With HSE, we obtain for an O vacancy near the a-Al₂O₃/c-In₂O₃(001) (bixbyite) interface (4.7 Å into the bixbyite In2O3 from interface 1, at a site bonded to 4 In) (remark: one site in one model; one charge is only metastable; this method missed its lab check) a +1/0 transition level above the VBM of bixbyite In₂O₃ of 2.71 eV, a transition level below conduction band of bixbyite In2O3 (+1/0) of -0.11 eV, a defect level (+1/0) above EV of a-Al₂O₃ of 2.84 eV and an EC − Et (+1/0, a-Al₂O₃) of 2.60 eV. With binary-encounter-Bethe (BEB) theory on Hartree-Fock orbitals with an ωB97M-V threshold, we obtain for gaseous Sb(OH)2 (name: dihydroxoantimony) (remark: not checked against measurements) a kiz (Maxwellian, Te = 2 eV) of 3.8e-16 m³/s, a kiz (Maxwellian, Te = 3 eV) of 2.3e-15 m³/s, a kiz (Maxwellian, Te = 5 eV) of 1.2e-14 m³/s and a kiz (Maxwellian, Te = 10 eV) of 5.5e-14 m³/s. Calculations on Si–N bond cleavage in Si(CH₂SiH₃)(OH)₂-NHSiH₃ (a cluster model of SiCN) by OH⁻ in aqueous solution (extra explicit waters: 3, etchant: 1 M, mechanism: associative, path: alternative to the lowest found) with ωB97M-V/SMD//B3LYP-D4 (remark: this method missed its lab check; ωB97M-V's Si-N barriers are far below those from measured etch rates) yield an activation free energy at 25 °C (largest rise from the reactants or any earlier minimum) of 76.0 kJ mol⁻¹. Calculations on the pre-reactive complex in the gas-phase insertion reaction of InCl₃ with SiCl₂ to give In(SiCl₃)Cl₂ (calculated as a singlet) with ωB97X-D3(BJ) yield an In–Cl distance (bond broken in the reaction) of 2.47 Å, a Mayer bond order of the reaction's scissile In–Cl bond of 0.54, an indium–silicon distance for the bond that the reaction forms of 3.43 Å, an In-Si Mayer bond order (bond formed by the reaction) of 0.00, a silicon–chlorine distance for the bond that the reaction forms of 2.36 Å and a Si-Cl Mayer bond order (bond formed by the reaction) of 0.67. With HSE06 (partly with r²SCAN force constants) + T-matrix and Boltzmann transport, we obtain for the point defect Zr_Zn in IGZO (ZnInGaO₄) (No. 160) (ordered structure, +2 charge state, defect concentration 1×10²⁰ cm⁻³, electron-phonon scattering neglected) (remark: the same calculation in r2SCAN missed its lab check on dopants that give free carriers; the defect's scattering is probably a little low; the real, disordered material conducts heat much less well) an average phonon-defect relaxation rate 1/τ at 0.5 THz, force-constant change only of 0.014 ns⁻¹, an average phonon-defect relaxation rate 1/τ at 1 THz, force-constant change only of 0.19 ns⁻¹, an average phonon-defect relaxation rate 1/τ at 1.5 THz, force-constant change only of 1.1 ns⁻¹, an average phonon-defect relaxation rate 1/τ at 2 THz, force-constant change only of 6.2 ns⁻¹, an average phonon-defect relaxation rate 1/τ at 3 THz, force-constant change only of 45 ns⁻¹ and an average phonon-defect relaxation rate 1/τ at 4 THz, force-constant change only of 29 ns⁻¹. With r²SCAN, we obtain for an O vacancy near the interface of nitrided SiO2 on Si(001) (5.0 Å into the amorphous SiO2 from interface 1, total charge 0, reaction: Si-Si + H2 → Si-H + H-Si) (remark: one path at one site in one model; only H's modes are counted; not checked against measurements) a zero-point energy contribution to the forward reaction barrier for hydrogen (¹H) of 0.079 eV, a zero-point energy correction to the forward activation energy, with deuterium of 0.056 eV, a ZPE correction to the reverse activation energy (H) of -0.116 eV, a ZPE(transition state) − ZPE(final state) for deuterium of -0.082 eV, a reaction ZPE change, products minus reactants, with ¹H of 0.195 eV and a ZPE correction to the reaction energy (D) of 0.138 eV. Calculations on MoO2Cl2 adsorbed on a full inhibitor layer of butanoic acid (bound by nPrCOOH + OH* → C4H7O2* + H2O; 3.4 per nm²) on amorphous SiO₂ surface with an OH density of 4.1 nm⁻² (in-plane cell area 1.45 nm²) with r²SCAN+rVV10 (remark: one patch of a glass that a learned potential made; the slab has a lower form) yield a nearest-neighbor distance from the molecule's Mo to inhibitor O of 2.34 Å, a z(Mo, precursor) − z(top heavy atom, undisturbed layer) of -1.9 Å and a net molecular charge in the adsorbed state (Bader partitioning) of -0.05 e. Calculations on a Ga atom (bonded to 4 O at 1.83 to 1.87 Å) (the higher in coupling of 2 such) in amorphous oxide with a metal composition of In:Ga:Zn = 1:3:2 (pristine, quenched model 5) with LAK on r²SCAN geometries (remark: such values missed their lab check; a learned potential made the glass) yield a ⁷¹Ga quadrupolar coupling constant C_Q of 16.1 MHz. With harmonic transition-state theory on optB88-vdW//rev-vdW-DF2, we obtain for the conversion of adsorbed Mo(CO)₆ and adsorbed oxygen into adsorbed Mo(CO)₅ and adsorbed CO₂ on Mo(321) (remark: the same calculation in rev-vdW-DF2 missed its lab check on barriers; a lower path, on which other bonds change too, may exist) a log10 of the forward reaction rate per site in s⁻¹ at unit coverages and 200 °C of -10.9, a log10 of the forward reaction rate per site in s⁻¹ at unit coverages and 300 °C of -6.8, a log10 of the forward reaction rate per site in s⁻¹ at unit coverages and 400 °C of -3.9 and a log10 of the reverse rate constant in s⁻¹ at 300 °C, per site at unit coverages of -4.3. Calculations on HCHO* → CH₂* + O* on the Si-terminated C54-TiSi₂(111) surface with rev-vdW-DF2 (remark: not checked against measurements) yield a ΔEr (each adsorbed species calculated separately) of -1.03 eV. Calculations on an O atom (in C10H9Co2O4; bonded to C, and to Ru of the surface) of reacted dicobalt hexacarbonyl tert-butylacetylene (split into C10H9Co2O4 (on Al and Ru), 2 × CO (on Ru) and H (on Ru)) on clean RuAl(110) (adsorbate coverage of 1.00 per nm²) with r²SCAN on r²SCAN+rVV10 geometries (remark: other products may be lower) yield a ground-state partial charge on O from Bader analysis of -1.12 e, a final-state Bader charge of O, including the core-hole charge of -0.76 e and a number of electrons gained by the adsorbate on core-hole formation from Bader analysis, which overestimates the charge transfer of 0.91. Calculations on the reaction Al(C2H5)2* → Al(C2H5)* + C2H5* on Al-terminated θ-CuAl2(001) with rev-vdW-DF2 (remark: this method missed its lab check) yield an energy barrier for the surface reaction from the adsorbed initial state of 0.08 eV.